{"formula": "tantalum nitride", "sg": "Fm-3m", "case": "isolated 1.09 nm thick (110) slab, 7-atomic-layer film with current flowing along [001] at 300 K", "xc": "r²SCAN", "remark": "not checked against measurements; magnetic here, unlike the bulk, perhaps spuriously", "G_ball/W (ΔEF = -0.2 eV) [G₀/nm]": 12.1, "G_ball/W (ΔEF = -0.1 eV) [G₀/nm]": 11.6, "G_ball/W (ΔEF = +0.1 eV) [G₀/nm]": 10.2, "G_ball/W (ΔEF = +0.2 eV) [G₀/nm]": 9.27}
{"formula": "trimolybdenum silicide", "sg": "Pm-3n", "case": "isolated 1.41 nm thick (100) slab, thickness: 11 atomic layers, termination: Mo/Si on each face, T = 300 K, J ∥ more conductive in-plane <100> axis", "xc": "r²SCAN", "remark": "not checked against measurements", "G_ball/W (ΔEF = -0.2 eV) [G₀/nm]": 11.3, "G_ball/W (ΔEF = -0.1 eV) [G₀/nm]": 12.9, "G_ball/W (ΔEF = +0.1 eV) [G₀/nm]": 13.1, "G_ball/W (ΔEF = +0.2 eV) [G₀/nm]": 13.1}
{"formula": "osmium", "sg": "P63/mmc", "case": "isolated 1.08 nm thick (0001) slab, slab of 5 atomic layers, ordered O adlayer (7.7 atoms/nm²) on the top surface, 300 K, transport along [1-100]", "xc": "RPBE on rescaled r²SCAN geometries", "remark": "not checked against measurements", "G_ball/W (ΔEF = -0.2 eV) [G₀/nm]": 16.3, "G_ball/W (ΔEF = -0.1 eV) [G₀/nm]": 16.9, "G_ball/W (ΔEF = +0.1 eV) [G₀/nm]": 16.7, "G_ball/W (ΔEF = +0.2 eV) [G₀/nm]": 17.1}
{"formula": "CoSi2", "sg": "Fm-3m", "case": "free-standing 1.13 nm thick (110) film, 6 atomic layers, with 5 H atoms/nm² adsorbed in an ordered layer on the top face, 300 K, current along [001]", "xc": "PBEsol on rescaled r²SCAN geometries", "remark": "not checked against measurements", "ballistic conductance per unit width G/W [G₀/nm]": 5.71, "G_ballistic/A [×10¹⁵ S/m²]": 0.392, "conductance per unit cross section relative to bulk in the ballistic limit": 0.487, "bulk-normalized conductivity (CRTA, same τ as bulk)": 0.201, "ballistic conductance normalized to the clean-film value in the same crystallographic direction": 1.03}
{"formula": "diplatinum silicide", "sg": "I4/mmm", "case": "isolated 1.29 nm thick (001) slab, conduction along [010] at 300 K, 9 layers of atoms, each face ending in silicon", "xc": "r²SCAN", "remark": "not checked against measurements", "G_ball/W (ΔEF = -0.2 eV) [G₀/nm]": 8.65, "G_ball/W (ΔEF = -0.1 eV) [G₀/nm]": 8.01, "G_ball/W (ΔEF = +0.1 eV) [G₀/nm]": 6.03, "G_ball/W (ΔEF = +0.2 eV) [G₀/nm]": 6.09}
{"formula": "ruthenium", "sg": "P63/mmc", "case": "isolated 2.99 nm thick (0001) slab, slab of 14 atomic layers, ordered H adlayer (7.9 atoms/nm²) on the top surface, 300 K, transport along [11-20]", "xc": "r²SCAN", "remark": "not checked against measurements", "ballistic conductance per unit width G/W [G₀/nm]": 53.9, "G_ballistic/A [×10¹⁵ S/m²]": 1.40, "conductance per unit cross section relative to bulk in the ballistic limit": 0.960, "bulk-normalized conductivity (CRTA, same τ as bulk)": 0.791, "ballistic conductance normalized to the clean-film value in the same crystallographic direction": 0.930}
{"formula": "ScAl intermetallic", "sg": "Pm-3m", "case": "isolated 0.95 nm thick (110) slab, 4-atomic-layer film with current flowing along [1-10] at 300 K", "xc": "RPBE on rescaled r²SCAN geometries", "remark": "not checked against measurements", "ballistic conductance per unit width G/W [G₀/nm]": 4.99, "G_ballistic/A [×10¹⁵ S/m²]": 0.401, "conductance per unit cross section relative to bulk in the ballistic limit": 1.03, "bulk-normalized conductivity (CRTA, same τ as bulk)": 0.648}
{"formula": "ZrSi2", "sg": "Cmcm", "case": "free-standing 3.96 nm thick (010) film, 26 atomic layers, both faces Si-terminated and cut 2.14 Å above the next Zr layer, 300 K, current along [100]", "xc": "RPBE on rescaled r²SCAN geometries", "remark": "not checked against measurements", "ballistic conductance per unit width G/W [G₀/nm]": 17.4, "G_ballistic/A [×10¹⁵ S/m²]": 0.338, "conductance per unit cross section relative to bulk in the ballistic limit": 0.992, "bulk-normalized conductivity (CRTA, same τ as bulk)": 0.835}
{"formula": "tungsten carbide", "sg": "P-6m2", "case": "isolated 3.03 nm thick (10-10) slab, [1-210] transport at 300 K, 24 atomic planes, top and bottom surfaces differ, upper one terminated by C", "xc": "RPBE on rescaled r²SCAN geometries", "remark": "not checked against measurements; functionals differ widely on its moments", "ballistic conductance per unit width G/W [G₀/nm]": 17.0, "G_ballistic/A [×10¹⁵ S/m²]": 0.433, "conductance per unit cross section relative to bulk in the ballistic limit": 1.57, "bulk-normalized conductivity (CRTA, same τ as bulk)": 1.62, "proportion of the ballistic conductance G_bal in the spin channel with the higher transmission [%]": 50}
{"formula": "HfSi2", "sg": "Cmcm", "case": "free-standing 3.16 nm thick (010) film, 21 atomic layers, both faces Si-terminated and cut 2.10 Å above the next Hf layer, 300 K, current along [001]", "xc": "r²SCAN", "remark": "not checked against measurements", "ballistic conductance per unit width G/W [G₀/nm]": 16.4, "G_ballistic/A [×10¹⁵ S/m²]": 0.403, "conductance per unit cross section relative to bulk in the ballistic limit": 0.966, "bulk-normalized conductivity (CRTA, same τ as bulk)": 0.903}
{"formula": "Al3Ir intermetallic", "sg": "P63/mmc", "case": "isolated 0.77 nm thick (0001) slab, atomic layers: 6, termination: Al on Al/Ir (both surfaces), as-cut outer layer spacing: 1.32 Å, temperature: 300 K, current direction: [11-20]", "xc": "RPBE on rescaled r²SCAN geometries", "remark": "not checked against measurements", "G_ball/W (ΔEF = -0.2 eV) [G₀/nm]": 5.23, "G_ball/W (ΔEF = -0.1 eV) [G₀/nm]": 5.80, "G_ball/W (ΔEF = +0.1 eV) [G₀/nm]": 5.06, "G_ball/W (ΔEF = +0.2 eV) [G₀/nm]": 4.64}
{"formula": "rhenium", "sg": "P63/mmc", "case": "isolated 0.67 nm thick (0001) slab, 3-atomic-layer film with current flowing along [1-100] at 300 K", "xc": "RPBE on rescaled r²SCAN geometries", "remark": "not checked against measurements", "ballistic conductance per unit width G/W [G₀/nm]": 15.7, "G_ballistic/A [×10¹⁵ S/m²]": 1.80, "conductance per unit cross section relative to bulk in the ballistic limit": 1.63, "bulk-normalized conductivity (CRTA, same τ as bulk)": 1.63}
{"formula": "Al3Hf", "sg": "I4/mmm", "case": "free-standing 0.23 nm thick (112) film, D022 structure, 1 atomic layer, 300 K, current along [11-1]", "xc": "PBEsol + non-self-consistent spin-orbit coupling on rescaled r²SCAN geometries", "remark": "not checked against measurements; the relaxation wasn't fully converged; functionals differ widely on its moments; run without spin, though it may be magnetic", "ballistic conductance per unit width G/W [G₀/nm]": 3.32, "G_ballistic/A [×10¹⁵ S/m²]": 1.10, "conductance per unit cross section relative to bulk in the ballistic limit": 2.29, "bulk-normalized conductivity (CRTA, same τ as bulk)": 1.73}
{"formula": "niobium phosphide", "sg": "I41md", "case": "isolated 1.75 nm thick (112) slab, [11-1] transport at 300 K, 16 atomic planes, top and bottom surfaces differ, upper one terminated by Nb", "xc": "PBEsol + non-self-consistent spin-orbit coupling on rescaled r²SCAN geometries", "remark": "not checked against measurements; functionals differ widely on its moments", "ballistic conductance per unit width G/W [G₀/nm]": 2.42, "G_ballistic/A [×10¹⁵ S/m²]": 0.108, "conductance per unit cross section relative to bulk in the ballistic limit": 3.06, "bulk-normalized conductivity (CRTA, same τ as bulk)": 1.78}
{"formula": "cobalt monosilicide", "sg": "P213", "case": "isolated 1.86 nm thick (110) slab, 36-atomic-layer slab, Si-terminated on both sides, each cut 0.58 Å above the next Co/Si layer, transport along [1-10] at 300 K", "xc": "RPBE on rescaled r²SCAN geometries", "remark": "not checked against measurements; functionals differ widely on its moments", "ballistic conductance per unit width G/W [G₀/nm]": 4.63, "G_ballistic/A [×10¹⁵ S/m²]": 0.190, "conductance per unit cross section relative to bulk in the ballistic limit": 2.52, "bulk-normalized conductivity (CRTA, same τ as bulk)": 1.93, "percentage of ballistic conductance carried by majority-spin electrons [%]": 63}
{"formula": "titanium trialuminide", "sg": "I4/mmm", "case": "isolated 2.28 nm thick (112) slab, D022 structure, 10 atomic planes, 300 K, transport direction [1-10]", "xc": "PBEsol on rescaled r²SCAN geometries", "remark": "not checked against measurements; functionals differ widely on its moments", "G_ball/W (ΔEF = -0.2 eV) [G₀/nm]": 9.98, "G_ball/W (ΔEF = -0.1 eV) [G₀/nm]": 9.74, "G_ball/W (ΔEF = +0.1 eV) [G₀/nm]": 8.37, "G_ball/W (ΔEF = +0.2 eV) [G₀/nm]": 8.52}
{"formula": "tantalum arsenide", "sg": "I41md", "case": "isolated 2.34 nm thick (001) slab, 16 atomic planes, different top and bottom terminations (top: Ta), 300 K, current flow in the better-conducting in-plane ⟨100⟩ direction", "xc": "PBEsol on rescaled r²SCAN geometries", "remark": "not checked against measurements; a lower magnetic state may have been missed; the relaxation wasn't fully converged", "ballistic conductance per unit width G/W [G₀/nm]": 8.68, "G_ballistic/A [×10¹⁵ S/m²]": 0.289, "conductance per unit cross section relative to bulk in the ballistic limit": 7.12, "bulk-normalized conductivity (CRTA, same τ as bulk)": 5.12, "percentage of ballistic conductance carried by majority-spin electrons [%]": 53}
{"formula": "zirconium trialuminide", "sg": "I4/mmm", "case": "isolated 5.38 nm thick (001) slab, D0_23, 37-layer slab, both surfaces Al-terminated, cut 2.14 Å above the underlying Al/Zr layer, T = 300 K, transport along [010]", "xc": "RPBE on rescaled r²SCAN geometries", "remark": "not checked against measurements", "ballistic conductance per unit width G/W [G₀/nm]": 30.2, "G_ballistic/A [×10¹⁵ S/m²]": 0.430, "conductance per unit cross section relative to bulk in the ballistic limit": 1.01, "bulk-normalized conductivity (CRTA, same τ as bulk)": 0.942}
{"formula": "Os2Al3 intermetallic", "sg": "I4/mmm", "case": "isolated 0.44 nm thick (110) slab, 2-atomic-layer film with current flowing along [1-10] at 300 K", "xc": "r²SCAN", "remark": "not checked against measurements", "ballistic conductance per unit width G/W [G₀/nm]": 2.07, "G_ballistic/A [×10¹⁵ S/m²]": 0.365, "conductance per unit cross section relative to bulk in the ballistic limit": 0.655, "bulk-normalized conductivity (CRTA, same τ as bulk)": 0.231}
{"formula": "Ta2Si", "sg": "I4/mcm", "case": "free-standing 0.72 nm thick (100) film, 7 atomic layers, both faces Si-terminated, 300 K, current along [001]", "xc": "r²SCAN", "remark": "not checked against measurements", "ballistic conductance per unit width G/W [G₀/nm]": 7.83, "G_ballistic/A [×10¹⁵ S/m²]": 0.843, "conductance per unit cross section relative to bulk in the ballistic limit": 1.63, "bulk-normalized conductivity (CRTA, same τ as bulk)": 1.75}
{"formula": "OsAl intermetallic", "sg": "Pm-3m", "case": "isolated 1.12 nm thick (111) slab, conduction along [1-21] at 300 K, 13 layers of atoms, each face ending in aluminum", "xc": "RPBE on rescaled r²SCAN geometries", "remark": "not checked against measurements", "G_ball/W (ΔEF = -0.2 eV) [G₀/nm]": 11.8, "G_ball/W (ΔEF = -0.1 eV) [G₀/nm]": 12.1, "G_ball/W (ΔEF = +0.1 eV) [G₀/nm]": 9.83, "G_ball/W (ΔEF = +0.2 eV) [G₀/nm]": 9.79}
{"formula": "niobium disilicide", "sg": "P6222", "case": "isolated 0.79 nm thick (10-10) slab, 11 atomic planes thick, silicon outermost on each side, initially 0.66 Å from the silicon plane beneath, conduction along [0001] at 300 K", "xc": "PBEsol + non-self-consistent spin-orbit coupling on rescaled r²SCAN geometries", "remark": "not checked against measurements", "G_ball/W (ΔEF = -0.2 eV) [G₀/nm]": 4.57, "G_ball/W (ΔEF = -0.1 eV) [G₀/nm]": 2.84, "G_ball/W (ΔEF = +0.1 eV) [G₀/nm]": 3.63, "G_ball/W (ΔEF = +0.2 eV) [G₀/nm]": 3.68}
{"formula": "niobium arsenide", "sg": "I41md", "case": "isolated 1.13 nm thick (112) slab, 10-atomic-layer slab with inequivalent surfaces, ordered H overlayer adsorbed on the Nb-terminated top at a coverage of 3.2 atoms nm⁻², current in the [11-1] direction at 300 K", "xc": "PBEsol on rescaled r²SCAN geometries", "remark": "not checked against measurements; functionals differ widely on its moments", "G_ball/W (ΔEF = -0.2 eV) [G₀/nm]": 1.83, "G_ball/W (ΔEF = -0.1 eV) [G₀/nm]": 2.71, "G_ball/W (ΔEF = +0.1 eV) [G₀/nm]": 3.46, "G_ball/W (ΔEF = +0.2 eV) [G₀/nm]": 2.82}
{"formula": "Ni", "sg": "Fm-3m", "case": "free-standing 3 nm thick (111) film, 15 atomic layers, 300 K, current along [10-1]", "xc": "r²SCAN on rescaled PBEsol geometries", "remark": "not checked against measurements", "ballistic conductance per unit width G/W [G₀/nm]": 59.2, "G_ballistic/A [×10¹⁵ S/m²]": 1.52, "conductance per unit cross section relative to bulk in the ballistic limit": 0.898, "bulk-normalized conductivity (CRTA, same τ as bulk)": 0.893, "percentage of ballistic conductance carried by majority-spin electrons [%]": 36}
{"formula": "MoSi2", "sg": "I4/mmm", "case": "free-standing 2.27 nm thick (110) film, 10 atomic layers, 300 K, current along [1-10]", "xc": "r²SCAN", "remark": "not checked against measurements", "ballistic conductance per unit width G/W [G₀/nm]": 7.42, "G_ballistic/A [×10¹⁵ S/m²]": 0.254, "conductance per unit cross section relative to bulk in the ballistic limit": 2.25, "bulk-normalized conductivity (CRTA, same τ as bulk)": 1.28}
{"formula": "copper dialuminide", "sg": "I4/mcm", "case": "isolated 3.11 nm thick (110) slab, [001] transport at 300 K, 29-atomic-layer slab with two Al-terminated surfaces, each cleaved 1.35 Å above the underlying Al layer, top side carrying an ordered N adlayer of 4.9 × 10¹⁴ atoms/cm²", "xc": "PBEsol on rescaled r²SCAN geometries", "remark": "not checked against measurements", "G_ball/W (ΔEF = -0.2 eV) [G₀/nm]": 25.8, "G_ball/W (ΔEF = -0.1 eV) [G₀/nm]": 25.1, "G_ball/W (ΔEF = +0.1 eV) [G₀/nm]": 25.5, "G_ball/W (ΔEF = +0.2 eV) [G₀/nm]": 26.3}
{"formula": "scandium trialuminide", "sg": "Pm-3m", "case": "isolated 1.3 nm thick (110) slab, conduction along [001] at 300 K, ordered array of 4.2 oxygen adatoms per nm² on the upper face of 9 atomic layers ending in aluminum on both sides", "xc": "RPBE on rescaled r²SCAN geometries", "remark": "not checked against measurements", "G_ball/W (ΔEF = -0.2 eV) [G₀/nm]": 8.27, "G_ball/W (ΔEF = -0.1 eV) [G₀/nm]": 8.24, "G_ball/W (ΔEF = +0.1 eV) [G₀/nm]": 6.75, "G_ball/W (ΔEF = +0.2 eV) [G₀/nm]": 6.59}
{"formula": "Ni2Al3 intermetallic", "sg": "P-3m1", "case": "isolated 1 nm thick (11-20) slab, 5-atomic-layer film with current flowing along [0001] at 300 K", "xc": "PBEsol on rescaled r²SCAN geometries", "remark": "not checked against measurements", "G_ball/W (ΔEF = -0.2 eV) [G₀/nm]": 8.63, "G_ball/W (ΔEF = -0.1 eV) [G₀/nm]": 7.98, "G_ball/W (ΔEF = +0.1 eV) [G₀/nm]": 6.31, "G_ball/W (ΔEF = +0.2 eV) [G₀/nm]": 6.48}
{"formula": "dinickel silicide", "sg": "Pnma", "case": "isolated 1.23 nm thick (100) slab, 30 atomic planes thick, nickel outermost on each side, initially 0.63 Å from the nickel plane beneath, conduction along [010] at 300 K", "xc": "PBEsol on rescaled r²SCAN geometries", "remark": "not checked against measurements", "G_ball/W (ΔEF = -0.2 eV) [G₀/nm]": 10.6, "G_ball/W (ΔEF = -0.1 eV) [G₀/nm]": 9.70, "G_ball/W (ΔEF = +0.1 eV) [G₀/nm]": 7.00, "G_ball/W (ΔEF = +0.2 eV) [G₀/nm]": 6.18}
{"formula": "ruthenium aluminide", "sg": "Pm-3m", "case": "isolated 4.01 nm thick (110) slab, 19-atomic-layer film with current flowing along [1-10] at 300 K", "xc": "RPBE on rescaled r²SCAN geometries", "remark": "not checked against measurements; a slightly lower magnetic state may exist", "ballistic conductance per unit width G/W [G₀/nm]": 50.2, "G_ballistic/A [×10¹⁵ S/m²]": 0.958, "conductance per unit cross section relative to bulk in the ballistic limit": 0.722, "bulk-normalized conductivity (CRTA, same τ as bulk)": 0.590}
{"formula": "molybdenum phosphide", "sg": "P-6m2", "case": "isolated 3.02 nm thick (0001) slab, conduction along [1-100] at 300 K, ordered array of 5.5 nitrogen adatoms per nm² on the upper face of 19 atomic layers ending in molybdenum on both sides", "xc": "PBEsol on rescaled r²SCAN geometries", "remark": "not checked against measurements", "G_ball/W (ΔEF = -0.2 eV) [G₀/nm]": 20.6, "G_ball/W (ΔEF = -0.1 eV) [G₀/nm]": 20.5, "G_ball/W (ΔEF = +0.1 eV) [G₀/nm]": 19.6, "G_ball/W (ΔEF = +0.2 eV) [G₀/nm]": 18.9}
{"formula": "OsSi", "sg": "Pm-3m", "case": "free-standing 1.78 nm thick (111) film, 21 atomic layers, both faces Si-terminated, 300 K, current along [1-21]", "xc": "PBEsol + non-self-consistent spin-orbit coupling on rescaled r²SCAN geometries", "remark": "not checked against measurements", "ballistic conductance per unit width G/W [G₀/nm]": 9.23, "G_ballistic/A [×10¹⁵ S/m²]": 0.401, "conductance per unit cross section relative to bulk in the ballistic limit": 1.17, "bulk-normalized conductivity (CRTA, same τ as bulk)": 0.693}